NbBiNa2O6 [R3] | DFT (PBE) | conduction-band effective mass 0.49 m_e
InBN2 [P3m1] | r2SCAN meta-GGA | conduction-band effective mass 0.18 m_e